Computed values

tetragonal BaPd2P4 [I4/mmm], r2SCAN-optimized geometry by r²SCAN + spin-orbit coupling => areal ballistic conductance for transport normal to the (001) plane 0.200 ×10¹⁵ S/m², areal ballistic conductance for transport normal to the (100) plane 0.244 ×10¹⁵ S/m², areal ballistic conductance for transport normal to the (110) plane 0.260 ×10¹⁵ S/m², areal ballistic conductance for transport normal to the (101) plane 0.233 ×10¹⁵ S/m², areal ballistic conductance for transport normal to the (111) plane 0.243 ×10¹⁵ S/m²
orthorhombic Ca2Zn3Sn6 [Cmcm], relaxed using the r2SCAN functional, c the shortest axis and b the longest by r²SCAN => areal ballistic conductance for transport normal to the (001) plane 0.259 ×10¹⁵ S/m², areal ballistic conductance for transport normal to the (100) plane 0.250 ×10¹⁵ S/m², areal ballistic conductance for transport normal to the (010) plane 0.158 ×10¹⁵ S/m², areal ballistic conductance for transport normal to the (110) plane 0.249 ×10¹⁵ S/m², areal ballistic conductance for transport normal to the (101) plane 0.254 ×10¹⁵ S/m², areal ballistic conductance for transport normal to the (011) plane 0.256 ×10¹⁵ S/m²
hexagonal LaMg4Cu [P-62m], r2SCAN-optimized geometry by r²SCAN => areal ballistic conductance for transport normal to the (0001) plane 0.579 ×10¹⁵ S/m², areal ballistic conductance for transport normal to the (10-10) plane 0.248 ×10¹⁵ S/m², areal ballistic conductance for transport normal to the (11-20) plane 0.251 ×10¹⁵ S/m², areal ballistic conductance for transport normal to the (10-11) plane 0.539 ×10¹⁵ S/m²
L21 Ni2VGa, r2SCAN-optimized geometry by r²SCAN + spin-orbit coupling (remark: the lattice has imaginary phonons at 295 K in one or more functionals) => areal ballistic conductance for transport normal to the (001) plane 0.650 ×10¹⁵ S/m², areal ballistic conductance for transport normal to the (110) plane 0.666 ×10¹⁵ S/m², areal ballistic conductance for transport normal to the (111) plane 0.690 ×10¹⁵ S/m²
hexagonal YMgTl [P-62m], r2SCAN-optimized geometry by r²SCAN => areal ballistic conductance for transport normal to the (0001) plane 0.0885 ×10¹⁵ S/m², areal ballistic conductance for transport normal to the (10-10) plane 0.0444 ×10¹⁵ S/m², areal ballistic conductance for transport normal to the (11-20) plane 0.0438 ×10¹⁵ S/m², areal ballistic conductance for transport normal to the (10-11) plane 0.0788 ×10¹⁵ S/m²
C49-TiSi2 by PBEsol (remark: not checked against measurements) => areal ballistic conductance for transport normal to the (001) plane 0.402 ×10¹⁵ S/m², areal ballistic conductance for transport normal to the (100) plane 0.397 ×10¹⁵ S/m², areal ballistic conductance for transport normal to the (010) plane 0.233 ×10¹⁵ S/m², areal ballistic conductance for transport normal to the (110) plane 0.390 ×10¹⁵ S/m², areal ballistic conductance for transport normal to the (101) plane 0.406 ×10¹⁵ S/m², areal ballistic conductance for transport normal to the (011) plane 0.394 ×10¹⁵ S/m²
half-Heusler HfRuSb, r2SCAN-optimized geometry by r²SCAN => areal ballistic conductance for transport normal to the (001) plane 0.727 ×10¹⁵ S/m², areal ballistic conductance for transport normal to the (110) plane 0.707 ×10¹⁵ S/m², areal ballistic conductance for transport normal to the (111) plane 0.700 ×10¹⁵ S/m²
trigonal HfCu2P2 [P-3m1], r2SCAN-optimized geometry by HSE06 => areal ballistic conductance for transport normal to the (0001) plane 0.152 ×10¹⁵ S/m², areal ballistic conductance for transport normal to the (10-10) plane 0.118 ×10¹⁵ S/m², areal ballistic conductance for transport normal to the (11-20) plane 0.115 ×10¹⁵ S/m², areal ballistic conductance for transport normal to the (10-11) plane 0.125 ×10¹⁵ S/m²
YCo2B2 [I4/mmm] by HSE06 (remark: not checked against measurements) => areal ballistic conductance for transport normal to the (001) plane 0.631 ×10¹⁵ S/m², areal ballistic conductance for transport normal to the (100) plane 0.399 ×10¹⁵ S/m², areal ballistic conductance for transport normal to the (110) plane 0.456 ×10¹⁵ S/m², areal ballistic conductance for transport normal to the (101) plane 0.451 ×10¹⁵ S/m², areal ballistic conductance for transport normal to the (111) plane 0.463 ×10¹⁵ S/m², ballistic conductance per area, mean over all planes 0.494 ×10¹⁵ S/m²
B2 YAu [Pm-3m], r2SCAN-optimized geometry by HSE06 => areal ballistic conductance for transport normal to the (001) plane 0.566 ×10¹⁵ S/m², areal ballistic conductance for transport normal to the (110) plane 0.628 ×10¹⁵ S/m², areal ballistic conductance for transport normal to the (111) plane 0.646 ×10¹⁵ S/m²
trigonal Ni2In3 [P-3m1], r2SCAN-optimized geometry by r²SCAN => areal ballistic conductance for transport normal to the (0001) plane 0.429 ×10¹⁵ S/m², areal ballistic conductance for transport normal to the (10-10) plane 0.551 ×10¹⁵ S/m², areal ballistic conductance for transport normal to the (11-20) plane 0.539 ×10¹⁵ S/m², areal ballistic conductance for transport normal to the (10-11) plane 0.524 ×10¹⁵ S/m²
orthorhombic BaAu2In2 [Pnma], after r2SCAN structural relaxation, unit cell with b < a < c by LAK => areal ballistic conductance for transport normal to the (001) plane 0.289 ×10¹⁵ S/m², areal ballistic conductance for transport normal to the (100) plane 0.324 ×10¹⁵ S/m², areal ballistic conductance for transport normal to the (010) plane 0.469 ×10¹⁵ S/m², areal ballistic conductance for transport normal to the (110) plane 0.451 ×10¹⁵ S/m², areal ballistic conductance for transport normal to the (101) plane 0.322 ×10¹⁵ S/m², areal ballistic conductance for transport normal to the (011) plane 0.453 ×10¹⁵ S/m²
hexagonal LaGa2 [P6/mmm], r2SCAN-optimized geometry by HSE06 (remark: the lattice has imaginary phonons at 295 K in one or more functionals) => areal ballistic conductance for transport normal to the (0001) plane 0.356 ×10¹⁵ S/m², areal ballistic conductance for transport normal to the (10-10) plane 0.441 ×10¹⁵ S/m², areal ballistic conductance for transport normal to the (11-20) plane 0.441 ×10¹⁵ S/m², areal ballistic conductance for transport normal to the (10-11) plane 0.425 ×10¹⁵ S/m²
orthorhombic CaPdIn4 [Cmcm], r2SCAN-optimized geometry with lattice parameters a < c < b by r²SCAN => areal ballistic conductance for transport normal to the (001) plane 0.443 ×10¹⁵ S/m², areal ballistic conductance for transport normal to the (100) plane 0.521 ×10¹⁵ S/m², areal ballistic conductance for transport normal to the (010) plane 0.389 ×10¹⁵ S/m², areal ballistic conductance for transport normal to the (110) plane 0.518 ×10¹⁵ S/m², areal ballistic conductance for transport normal to the (101) plane 0.500 ×10¹⁵ S/m², areal ballistic conductance for transport normal to the (011) plane 0.449 ×10¹⁵ S/m²
hexagonal LaPd2In [P6_3/mmc], r2SCAN-optimized geometry by HSE06 => areal ballistic conductance for transport normal to the (0001) plane 0.374 ×10¹⁵ S/m², areal ballistic conductance for transport normal to the (10-10) plane 0.605 ×10¹⁵ S/m², areal ballistic conductance for transport normal to the (11-20) plane 0.595 ×10¹⁵ S/m², areal ballistic conductance for transport normal to the (10-11) plane 0.580 ×10¹⁵ S/m²
cubic ZrNi2 [Fd-3m], r2SCAN-optimized geometry by HSE06 (remark: the lattice has imaginary phonons at 295 K in one or more functionals) => areal ballistic conductance for transport normal to the (001) plane 0.536 ×10¹⁵ S/m², areal ballistic conductance for transport normal to the (110) plane 0.565 ×10¹⁵ S/m², areal ballistic conductance for transport normal to the (111) plane 0.583 ×10¹⁵ S/m²
FeSi-type PtAl by r²SCAN + spin-orbit coupling (remark: not checked against measurements) => areal ballistic conductance for transport normal to the (001) plane 0.188 ×10¹⁵ S/m², areal ballistic conductance for transport normal to the (110) plane 0.190 ×10¹⁵ S/m², areal ballistic conductance for transport normal to the (111) plane 0.194 ×10¹⁵ S/m², ballistic conductance per area, mean over all planes 0.191 ×10¹⁵ S/m²
hexagonal Nb3S4 [P6_3/m], r2SCAN-optimized geometry by HSE06 => areal ballistic conductance for transport normal to the (0001) plane 0.293 ×10¹⁵ S/m², areal ballistic conductance for transport normal to the (10-10) plane 0.0720 ×10¹⁵ S/m², areal ballistic conductance for transport normal to the (11-20) plane 0.0725 ×10¹⁵ S/m², areal ballistic conductance for transport normal to the (10-11) plane 0.272 ×10¹⁵ S/m²
hexagonal close-packed Ti, r2SCAN-optimized geometry by r²SCAN (remark: the lattice has imaginary phonons at 295 K in one or more functionals) => areal ballistic conductance for transport normal to the (0001) plane 0.683 ×10¹⁵ S/m², areal ballistic conductance for transport normal to the (10-10) plane 0.593 ×10¹⁵ S/m², areal ballistic conductance for transport normal to the (11-20) plane 0.609 ×10¹⁵ S/m², areal ballistic conductance for transport normal to the (10-11) plane 0.618 ×10¹⁵ S/m²
orthorhombic Sc3Cu4Ge4 [Immm], structure optimized with r2SCAN, axes chosen so that c > b > a by PBEsol => areal ballistic conductance for transport normal to the (111) plane 0.296 ×10¹⁵ S/m²
orthorhombic Sc2Os5B4 [Pbam], relaxed using the r2SCAN functional, c the shortest axis and b the longest by r²SCAN + spin-orbit coupling => areal ballistic conductance for transport normal to the (111) plane 0.143 ×10¹⁵ S/m²
cubic ZrHg3 [Pm-3m], r2SCAN-optimized geometry by HSE06 (remark: the lattice has imaginary phonons at 295 K in one or more functionals) => areal ballistic conductance for transport normal to the (001) plane 0.602 ×10¹⁵ S/m², areal ballistic conductance for transport normal to the (110) plane 0.637 ×10¹⁵ S/m², areal ballistic conductance for transport normal to the (111) plane 0.642 ×10¹⁵ S/m²
cubic MgAg2Zn [Fm-3m] by LAK (remark: not checked against measurements) => areal ballistic conductance for transport normal to the (001) plane 0.852 ×10¹⁵ S/m², areal ballistic conductance for transport normal to the (110) plane 0.836 ×10¹⁵ S/m², areal ballistic conductance for transport normal to the (111) plane 0.877 ×10¹⁵ S/m², ballistic conductance per area, mean over all planes 0.854 ×10¹⁵ S/m²
orthorhombic HfCoP [Pnma], after r2SCAN structural relaxation, unit cell with b < a < c by LAK (remark: its Fermi surface is small, so slight doping could change this greatly) => areal ballistic conductance for transport normal to the (111) plane 0.0550 ×10¹⁵ S/m²